Calculated properties

We ran ωB97M-V/SMD//B3LYP-D4 on the first transition state in the aqueous cleavage of the P-O bond of PO(OH)2-OSi(OH)3 (a cluster model of phosphosilicate glass) by HF (3 further explicit waters, etchant at 1 mol/L, associative path; at this point: P-F forms and H transfer) and found that its bond order (Wiberg) of the P–O linkage to the departing fragment is 0.79, its IAO charge on the central P atom is 2.28 e, its IAO atomic charge on the departing O atom is -0.96 e and its P-F Wiberg bond order (forming bond) is 0.27.
When the transition state in the aqueous cleavage of the P-O bond of PO(OH)2-OPO(OH)2 (a cluster model of phosphosilicate glass) by water (helped by H3PO4) (3 further explicit waters, etchant at 1 mol/L, direct path with no adduct; at this point: P-O forms, P-O breaks and 2 H transfers) is calculated with ωB97M-V/SMD//B3LYP-D4, the bond order (Wiberg) of the P–O linkage to the departing fragment is 0.15, the IAO charge on the central P atom is 2.18 e, the IAO atomic charge on the departing O atom is -1.00 e and the P-O Wiberg bond order (forming bond) is 0.11.
We ran ωB97M-V/SMD//B3LYP-D4 on the intermediate in the aqueous cleavage of the P-O bond of PO(OH)2-OPO(OH)2 (a cluster model of phosphosilicate glass) by F⁻ (3 further explicit waters, etchant at 1 mol/L, associative path; at this point: adduct) and found that its bond order (Wiberg) of the P–O linkage to the departing fragment is 0.46, its IAO charge on the central P atom is 2.24 e, its IAO atomic charge on the departing O atom is -0.99 e and its Wiberg bond index of the newly formed P–F bond is 0.49.
We ran ωB97M-V/SMD//B3LYP-D4 on aqueous [P(O)(OH)2-OP(O)2(OH)]⁻ (pre-attack state, target bond denoted by the dash) and found that its bond order (Wiberg) of the P–O linkage to the departing fragment is 0.73, its IAO charge on the central P atom is 2.28 e, its IAO atomic charge on the departing O atom is -0.95 e, its highest occupied orbital eigenvalue ε_H is -10.760 eV and its lowest virtual orbital energy ε_L (possibly a diffuse state) is 0.791 eV.
When the second transition state in the aqueous cleavage of the P-O bond of PO(OH)2-OSi(OH)3 (a cluster model of phosphosilicate glass) by HF with H3O⁺ (3 further explicit waters, etchant at 1 mol/L, its parts already together, associative path; at this point: H transfer) is calculated with ωB97M-V/SMD//B3LYP-D4, the bond order (Wiberg) of the P–O linkage to the departing fragment is 0.63, the IAO charge on the central P atom is 2.27 e and the IAO atomic charge on the departing O atom is -1.00 e.
When the first intermediate in the aqueous cleavage of the P-O bond of PO(OH)2-OPO(OH)2 (a cluster model of phosphosilicate glass) by HF with H3O⁺ (3 further explicit waters, etchant at 1 mol/L, its parts already together, associative path; at this point: adduct) is calculated with ωB97M-V/SMD//B3LYP-D4, the bond order (Wiberg) of the P–O linkage to the departing fragment is 0.51, the IAO charge on the central P atom is 2.26 e, the IAO atomic charge on the departing O atom is -0.96 e and the Wiberg bond index of the newly formed P–F bond is 0.48.
When the second transition state in the aqueous cleavage of the P-O bond of PO(OH)2-OPO(OH)2 (a cluster model of phosphosilicate glass) by HF2⁻ (3 further explicit waters, etchant at 1 mol/L, associative path; at this point: H transfer) is calculated with ωB97M-V/SMD//B3LYP-D4, the bond order (Wiberg) of the P–O linkage to the departing fragment is 0.52, the IAO charge on the central P atom is 2.26 e and the IAO atomic charge on the departing O atom is -0.98 e.
We ran ωB97M-V/SMD//B3LYP-D4 on the third transition state in the aqueous cleavage of the P-O bond of PO(OH)2-OSi(OH)3 (a cluster model of phosphosilicate glass) by HF with H3O⁺ (3 further explicit waters, etchant at 1 mol/L, its parts already together, associative path; at this point: P-O breaks and H transfer) and found that its bond order (Wiberg) of the P–O linkage to the departing fragment is 0.23, its IAO charge on the central P atom is 2.29 e and its IAO atomic charge on the departing O atom is -1.01 e.